{"formula": "HfB", "sg": "R-3m", "xc": "PBE", "bulk modulus [GPa]": 173}